Calculated properties

crystal & space group & system & functional & remark & migration barrier for O by vacancies along the easiest path [eV] \\
\hline
Fe$_4$LaMn$_3$O$_{12}$ & Im$\bar{3}$ & - & r2SCAN+U (on a learned potential's structures, which DFT didn't relax again where its forces were small, with any size correction from that potential's own relaxations) & - & 0.79 \\
Bi$_4$Ge$_3$O$_{12}$ & I$\bar{4}$3d & ion: O, by: vacancy, directions: 1 & r2SCAN (on a learned potential's structures, which DFT didn't relax again where its forces were small, with any size correction from that potential's own relaxations) & - & 1.29 \\
majindeite (Mg$_2$Mo$_3$O$_8$) & - & - & r2SCAN+U (on a learned potential's structures, which DFT didn't relax again where its forces were small, with any size correction from that potential's own relaxations) & here with no correction for the supercell's size & 1.42 \\
LuO$_4$W & P2/c & - & r2SCAN+U (on a learned potential's structures, which DFT didn't relax again where its forces were small, with any size correction from that potential's own relaxations) & here with no correction for the supercell's size & 0.63 \\
O$_4$SnTi & Cmmm & - & r2SCAN+U (on a learned potential's structures, which DFT didn't relax again where its forces were small, with any size correction from that potential's own relaxations) & here with no correction for the supercell's size & 1.65 \\
NiFe2O4 & P4122 & ion: O, by: vacancy, directions: 1 & r2SCAN+U (on a learned potential's structures, which DFT didn't relax again where its forces were small, with any size correction from that potential's own relaxations) & here with no correction for the supercell's size & 0.96 \\
B$_2$MgO$_4$ & C2/c & - & r2SCAN (on a learned potential's structures, which DFT didn't relax again where its forces were small, with any size correction from that potential's own relaxations) & - & 1.21 \\
Sc2Ge2O7 & Fd-3m & - & r2SCAN (on a learned potential's structures, which DFT didn't relax again where its forces were small, with any size correction from that potential's own relaxations) & - & 0.44 \\
angelellite (As$_2$Fe$_4$O$_{11}$) & P$\bar{1}$ & - & r2SCAN+U (on a learned potential's structures, which DFT didn't relax again where its forces were small, with any size correction from that potential's own relaxations) & here with no correction for the supercell's size & 2.18 \\
wolframite-type MgO$_4$W & P2/c & - & r2SCAN+U (on a learned potential's structures, which DFT didn't relax again where its forces were small, with any size correction from that potential's own relaxations) & - & 1.09 \\
ZnMoO4 & P2/c & - & r2SCAN+U (on a learned potential's structures, which DFT didn't relax again where its forces were small, with any size correction from that potential's own relaxations) & here with no correction for the supercell's size & 1.00 \\
Cs2NiO2 & I4/mmm & - & r2SCAN+U+rVV10 (on a learned potential's structures, which DFT didn't relax again where its forces were small, with any size correction from that potential's own relaxations) & - & 0.61 \\
Li$_5$NbO$_5$ & C2/m & - & r2SCAN (on a learned potential's structures, which DFT didn't relax again where its forces were small, with any size correction from that potential's own relaxations) & here with no correction for the supercell's size & 0.90 \\
Ca$_2$MoO$_4$ & Pbca & - & r2SCAN+U+rVV10 (on a learned potential's structures, which DFT didn't relax again where its forces were small, with any size correction from that potential's own relaxations) & here with no correction for the supercell's size & 0.70 \\
In2MoO6 & P42/mnm & - & r2SCAN+U+rVV10 (on a learned potential's structures, which DFT didn't relax again where its forces were small, with any size correction from that potential's own relaxations) & - & 1.34 \\
ordered Sr$_{0.5}$Ca$_{0.5}$O & I4$_1$/amd & - & r2SCAN (on a learned potential's structures, which DFT didn't relax again where its forces were small, with any size correction from that potential's own relaxations) & - & 0.82 \\
InO$_4$Ru & P2$_1$/c & - & r2SCAN (on a learned potential's structures, which DFT didn't relax again where its forces were small, with any size correction from that potential's own relaxations) & here with no correction for the supercell's size & 0.74 \\
orthorhombic perovskite AlErO$_3$ & - & - & r2SCAN (on a learned potential's structures, which DFT didn't relax again where its forces were small, with any size correction from that potential's own relaxations) & here with no correction for the supercell's size & 0.73 \\
Ruddlesden-Popper Ba2SnO4 & I4/mmm & - & r2SCAN (on a learned potential's structures, which DFT didn't relax again where its forces were small, with any size correction from that potential's own relaxations) & - & 0.52 \\
Ag$_4$Bi$_2$O$_5$ & Pnna & - & r2SCAN (on a learned potential's structures, which DFT didn't relax again where its forces were small, with any size correction from that potential's own relaxations) & - & 0.47 \\
CrGdO$_3$ & Pnma & - & r2SCAN (on a learned potential's structures, which DFT didn't relax again where its forces were small, with any size correction from that potential's own relaxations) & here with no correction for the supercell's size & 0.95 \\
Ga$_2$O$_6$Sr$_3$ & P2$_1$/c & ion: O, by: vacancy, directions: 1 & r2SCAN (on a learned potential's structures, which DFT didn't relax again where its forces were small, with any size correction from that potential's own relaxations) & - & 0.09 \\